non-crystalline In-Ga oxide of metal composition In:Ga = 2:1, O atom (bonded to 2 In and 1 Ga at 1.82 to 2.19 Å), defect-free, quenched sample 4 | DFT-r2SCAN (remark: such values missed their lab check; a learned potential made the glass) | ¹⁷O C_Q: 5.27 MHz | η (EFG): 0.82
non-crystalline In-Zn oxide of metal composition In:Zn = 1:5, O atom (bonded to 1 In and 3 Zn; 3.44 Å from the defect) at an O vacancy with one H 2.7 Å away (charge -1; as H on metal; the missing O was bonded to 4 Zn; the metals nearest to the vacant site are Zn at 1.6 Å, Zn at 1.7 Å, Zn at 1.7 Å, Zn at 2.8 Å and Zn at 3.1 Å) | HSE06 on r²SCAN geometries (remark: such values missed their lab check; a learned potential made the glass; metals trap two of the electrons, and in HSE06 such forms are almost never as stable as charge +1) | ¹⁷O C_Q: 1.95 MHz
amorphous Ga-Zn oxide (Ga:Zn = 1:1), O atom (of a hydroxyl; neighbours Ga at 1.92 Å (which has 4 O), Ga at 1.95 Å (4 O); H at 0.974 Å; 0.97 Å from the defect) at an O vacancy holding two H (charge +2; as one H on metal and a hydroxyl; the missing O was bonded to 2 Ga and 1 Zn; nearest metals Ga at 1.9 Å, Ga at 1.9 Å, Ga at 3.5 Å, Zn at 3.8 Å and Ga at 3.8 Å) | LAK on r²SCAN geometries (remark: such values missed their lab check; a learned potential made the glass; includes a lasting rearrangement of the glass; the sign means little, as η is near 1) | ¹⁷O C_Q: 7.18 MHz | η (EFG): 0.90
amorphous In-Zn oxide (In:Zn = 5:1), O atom (bonded to 4 In; 3.52 Å from the defect) at an O vacancy holding one H (charge +1; as H on metal; the missing O was bonded to 3 In; nearest metals In at 2.1 Å, In at 2.3 Å, In at 2.4 Å, Zn at 3.1 Å and In at 3.8 Å) | HSE06 on r²SCAN geometries (remark: such values missed their lab check; a learned potential made the glass) | ¹⁷O C_Q: 3.22 MHz
amorphous In-Ga-Zn-O (In:Ga:Zn = 2:1:3), O atom (bonded to 2 In, 1 Ga and 1 Zn; 2.64 Å from the defect) at an O vacancy holding one H (charge +1; as H on metal; the missing O was bonded to 2 In and 1 Ga; nearest metals In at 2.1 Å, In at 2.3 Å, Ga at 2.7 Å, Zn at 3.0 Å and Ga at 3.2 Å) | HSE06 on r²SCAN geometries (remark: such values missed their lab check; a learned potential made the glass; includes a lasting rearrangement of the glass) | ¹⁷O C_Q: -3.39 MHz
non-crystalline In-Ga oxide of metal composition In:Ga = 1:1, O atom (bonded to 3 Ga; 3.09 Å from the defect) at an O vacancy holding one H (charge +1; as H on metal; the missing O was bonded to 3 Ga; nearest metals Ga at 1.7 Å, Ga at 2.0 Å, Ga at 2.3 Å, Ga at 3.3 Å and In at 3.5 Å) | DFT-r2SCAN (remark: such values missed their lab check; a learned potential made the glass) | ¹⁷O C_Q: 5.03 MHz | η (EFG): 0.67
amorphous In-Ga-Zn-O (In:Ga:Zn = 3:2:1), O atom (bonded to 2 In and 1 Ga; 3.95 Å from the defect) at an O vacancy holding two H (charge +2; as one H on metal and a hydroxyl; the missing O was bonded to 2 In and 2 Ga; nearest metals Ga at 1.7 Å, In at 2.3 Å, In at 2.4 Å, Ga at 2.6 Å and In at 3.5 Å) | LAK on r²SCAN geometries (remark: such values missed their lab check; a learned potential made the glass; the sign means little, as η is near 1) | ¹⁷O C_Q: -5.17 MHz
amorphous In-Zn oxide (In:Zn = 2:1), O atom (bonded to 1 In and 2 Zn at 1.90 to 2.19 Å), defect-free, quenched sample 7 | HSE06 on r²SCAN geometries (remark: such values missed their lab check; a learned potential made the glass) | ¹⁷O C_Q: -2.23 MHz
non-crystalline Ga-Zn oxide of metal composition Ga:Zn = 5:1, O atom (bonded to 3 Ga; 3.93 Å from the defect) at interstitial H (charge +1; as a hydroxyl; nearest metals Ga at 2.4 Å, Ga at 2.4 Å, Ga at 2.8 Å, Zn at 2.9 Å and Ga at 3.0 Å) | DFT-r2SCAN (remark: such values missed their lab check; a learned potential made the glass) | ¹⁷O C_Q: 6.25 MHz | η (EFG): 0.23
amorphous In-Ga-Zn oxide (In:Ga:Zn = 1:4:1), O atom (bonded to 2 In and 1 Ga at 1.84 to 2.21 Å), defect-free, quenched sample 6 | DFT-r2SCAN (remark: such values missed their lab check; a learned potential made the glass) | ¹⁷O C_Q: 4.75 MHz | η (EFG): 0.74
amorphous In-Ga-Zn-O (In:Ga:Zn = 3:1:2), O atom (bonded to 3 In and 1 Ga; 3.05 Å from the defect) at an O vacancy holding one H (charge -1; as H on metal; the missing O was bonded to 1 In and 2 Zn; nearest metals Zn at 1.8 Å, In at 1.9 Å, Zn at 1.9 Å, In at 3.1 Å and Ga at 3.5 Å) | HSE06 on r²SCAN geometries (remark: such values missed their lab check; a learned potential made the glass; it may ionize in a larger cell; metals trap two of the electrons, and in HSE06 such forms are almost never as stable as charge +1) | ¹⁷O C_Q: 3.54 MHz
amorphous In-Ga-Zn-O (In:Ga:Zn = 2:3:1), O atom (bonded to 2 In and 1 Ga at 1.83 to 2.14 Å), defect-free, quenched sample 5 | DFT-r2SCAN (remark: such values missed their lab check; a learned potential made the glass) | ¹⁷O C_Q: 4.10 MHz | η (EFG): 0.88
non-crystalline In-Ga oxide of metal composition In:Ga = 1:5, O atom (bonded to 1 In and 2 Ga; 2.44 Å from the defect) at interstitial H (charge -1; as H on metal; nearest metals Ga at 1.7 Å, Ga at 1.8 Å, Ga at 2.7 Å, Ga at 3.2 Å and Ga at 3.2 Å) | HSE06 on r²SCAN geometries (remark: such values missed their lab check; a learned potential made the glass; usually not the lowest form at this charge) | ¹⁷O C_Q: 5.81 MHz
amorphous In-Ga-Zn-O (In:Ga:Zn = 1:3:2), O atom (bonded to 2 Ga and 1 Zn at 1.83 to 2.01 Å), defect-free, quenched sample 6 | HSE06 on r²SCAN geometries (remark: such values missed their lab check; a learned potential made the glass) | ¹⁷O C_Q: -3.86 MHz
amorphous In-Ga-Zn-O (In:Ga:Zn = 3:1:1), O atom (bonded to 1 In, 1 Ga and 2 Zn; to 1 In, 1 Ga and 1 Zn without the defect; 3.51 Å from the defect) at an O vacancy (charge +2; the missing O was bonded to 4 In; nearest metals In at 2.2 Å, In at 2.4 Å, In at 2.5 Å, In at 2.8 Å and Zn at 3.3 Å) | HSE06 on r²SCAN geometries (remark: such values missed their lab check; a learned potential made the glass; includes a lasting rearrangement of the glass) | ¹⁷O C_Q: 3.91 MHz
amorphous In-Ga-Zn oxide (In:Ga:Zn = 2:1:2), O atom (bonded to 3 In and 1 Ga; 2.82 Å from the defect) at interstitial H (charge -1; as a hydroxyl; nearest metals In at 2.6 Å, In at 2.6 Å, Zn at 2.8 Å, In at 2.9 Å and Zn at 3.1 Å) | DFT-r2SCAN (remark: such values missed their lab check; a learned potential made the glass; it may ionize in a larger cell; metals trap two of the electrons, and in HSE06 such forms are almost never as stable as charge +1) | ¹⁷O C_Q: -2.71 MHz | η (EFG): 0.76
amorphous InGaZnO4 (cooled at 270 K/ps), O atom (bonded to 1 In, 2 Ga and 1 Zn; 3.60 Å from the defect) at interstitial H (charge +1; as a hydroxyl; nearest metals Ga at 2.4 Å, Zn at 2.5 Å, Ga at 3.2 Å, Ga at 3.3 Å and In at 3.4 Å) | DFT-r2SCAN (remark: such values missed their lab check; a learned potential made the glass) | ¹⁷O C_Q: 4.46 MHz | η (EFG): 0.29
amorphous In-Ga-Zn-O (In:Ga:Zn = 4:1:1), O atom (bonded to 4 In; 2.61 Å from the defect) at an O vacancy holding two H (charge 0; as two H on metals; the missing O was bonded to 3 In and 1 Zn; nearest metals In at 2.2 Å, Zn at 2.2 Å, In at 2.3 Å, In at 2.5 Å and Ga at 3.2 Å) | HSE06 on r²SCAN geometries (remark: such values missed their lab check; a learned potential made the glass) | ¹⁷O C_Q: 1.97 MHz
non-crystalline Ga-Zn oxide of metal composition Ga:Zn = 1:2, O atom (bonded to 1 Ga and 3 Zn; 3.50 Å from the defect) at an O vacancy (charge 0; the missing O was bonded to 4 Zn; nearest metals Zn at 1.4 Å, Zn at 1.4 Å, Zn at 1.7 Å, Zn at 3.1 Å and Zn at 3.4 Å) | HSE06 on r²SCAN geometries (remark: such values missed their lab check; a learned potential made the glass) | ¹⁷O C_Q: -3.39 MHz
non-crystalline In-Ga oxide of metal composition In:Ga = 1:2, O atom (neighbours Ga at 1.80 Å (which has 4 O), Ga at 1.85 Å (4 O), In at 2.22 Å (6 O); 3.24 Å from the defect) at an O vacancy holding one H (charge +1; as H on metal; the missing O was bonded to 3 Ga; nearest metals Ga at 1.9 Å, Ga at 1.9 Å, Ga at 2.6 Å, In at 3.2 Å and Ga at 3.3 Å) | LAK on r²SCAN geometries (remark: such values missed their lab check; a learned potential made the glass; the sign means little, as η is near 1) | ¹⁷O C_Q: -3.77 MHz | η (EFG): 0.82
non-crystalline In-Ga oxide of metal composition In:Ga = 3:1, O atom (bonded to 3 In and 1 Ga at 1.86 to 2.33 Å), defect-free, quenched sample 7 | DFT-r2SCAN (remark: such values missed their lab check; a learned potential made the glass) | ¹⁷O C_Q: -2.15 MHz | η (EFG): 0.51
non-crystalline Ga-Zn oxide of metal composition Ga:Zn = 2:1, O atom (bonded to 2 Ga and 1 Zn; 3.67 Å from the defect) at interstitial H (charge +1; as a hydroxyl; nearest metals Zn at 2.4 Å, Ga at 2.5 Å, Ga at 2.8 Å, Ga at 2.8 Å and Ga at 2.9 Å) | HSE06 on r²SCAN geometries (remark: such values missed their lab check; a learned potential made the glass; includes a lasting rearrangement of the glass) | ¹⁷O C_Q: -5.42 MHz
Ga2O3 in the amorphous state, O atom (bonded to 3 Ga; 3.61 Å from the defect) (the higher in coupling of 2 such) at interstitial H (charge -1; as a hydroxyl; nearest metals Ga at 2.4 Å, Ga at 2.6 Å, Ga at 3.0 Å, Ga at 3.4 Å and Ga at 3.4 Å) | HSE06 on r²SCAN geometries (remark: such values missed their lab check; a learned potential made the glass; metals trap two of the electrons; includes a lasting rearrangement of the glass) | ¹⁷O C_Q: 6.18 MHz
In2O3 in the amorphous state, O atom (bonded to 3 In; 2.90 Å from the defect) at interstitial H (charge -1; as H on metal; nearest metals In at 1.9 Å, In at 2.0 Å, In at 2.8 Å, In at 3.0 Å and In at 3.3 Å) | LAK on r²SCAN geometries (remark: such values missed their lab check; a learned potential made the glass; usually not the lowest form at this charge) | ¹⁷O C_Q: 4.94 MHz
amorphous In-Ga-Zn-O (In:Ga:Zn = 1:1:4), O atom (bonded to 1 In, 1 Ga and 2 Zn; 3.24 Å from the defect) at an O vacancy (charge +2; the missing O was bonded to 1 In and 3 Zn; nearest metals Zn at 1.8 Å, Zn at 2.0 Å, Zn at 2.2 Å, In at 2.4 Å and Ga at 3.5 Å) | DFT-r2SCAN (remark: such values missed their lab check; a learned potential made the glass) | ¹⁷O C_Q: 2.43 MHz | η (EFG): 0.67
amorphous In-Ga-Zn-O (In:Ga:Zn = 10:1:1), O atom (bonded to 3 In and 1 Zn; 3.65 Å from the defect) at an O vacancy holding two H (charge +2; as one H on metal and a hydroxyl; the missing O was bonded to 2 In and 1 Ga; nearest metals Ga at 1.8 Å, In at 2.0 Å, In at 2.3 Å, In at 3.2 Å and In at 3.5 Å) | LAK on r²SCAN geometries (remark: such values missed their lab check; a learned potential made the glass) | ¹⁷O C_Q: -3.01 MHz
amorphous In-Ga-Zn-O (In:Ga:Zn = 5:1:3), O atom (bonded to 2 In and 1 Ga at 1.85 to 2.20 Å), defect-free, quenched sample 5 | DFT-r2SCAN (remark: such values missed their lab check; a learned potential made the glass) | ¹⁷O C_Q: 4.33 MHz | η (EFG): 0.51
amorphous In-Zn oxide (In:Zn = 1:2), O atom (bonded to 1 In and 3 Zn at 1.97 to 2.37 Å), defect-free, quenched sample 3 | HSE06 on r²SCAN geometries (remark: such values missed their lab check; a learned potential made the glass) | ¹⁷O C_Q: 2.59 MHz
amorphous Ga-Zn oxide (Ga:Zn = 1:5), O atom (bonded to 4 Zn at 1.92 to 2.00 Å) (the higher in coupling of 2 such), defect-free, quenched sample 7 | DFT-r2SCAN (remark: such values missed their lab check; a learned potential made the glass) | ¹⁷O C_Q: 4.07 MHz | η (EFG): 0.47
amorphous In-Zn oxide (In:Zn = 1:3), O atom (bonded to 1 In and 3 Zn; 3.54 Å from the defect) at interstitial H (charge -1; as H on metal; nearest metals Zn at 1.6 Å, Zn at 1.7 Å, Zn at 2.8 Å, Zn at 3.1 Å and Zn at 3.2 Å) | LAK on r²SCAN geometries (remark: such values missed their lab check; a learned potential made the glass; usually not the lowest form at this charge; includes a lasting rearrangement of the glass) | ¹⁷O C_Q: 2.42 MHz
amorphous In-Ga-Zn-O (In:Ga:Zn = 1:2:1), O atom (bonded to 2 Ga and 2 Zn; to 2 Ga and 1 Zn without the defect; 2.58 Å from the defect) at an O vacancy holding two H (charge +2; as one H on metal and a hydroxyl; the missing O was bonded to 2 Ga and 1 Zn; nearest metals Ga at 1.7 Å, Zn at 2.1 Å, Ga at 2.9 Å, Ga at 3.1 Å and Zn at 3.3 Å) | HSE06 on r²SCAN geometries (remark: such values missed their lab check; a learned potential made the glass; includes a lasting rearrangement of the glass; the sign means little, as η is near 1) | ¹⁷O C_Q: 3.47 MHz
amorphous In-Ga-Zn-O (In:Ga:Zn = 1:3:6), O atom (bonded to 3 Zn; 2.77 Å from the defect) at an O vacancy holding one H (charge -1; as H on metal; the missing O was bonded to 4 Zn; nearest metals Zn at 1.6 Å, Zn at 1.8 Å, Zn at 1.8 Å, Zn at 2.3 Å and Zn at 3.1 Å) | LAK on r²SCAN geometries (remark: such values missed their lab check; a learned potential made the glass; metals trap two of the electrons, and in HSE06 such forms are almost never as stable as charge +1) | ¹⁷O C_Q: 2.53 MHz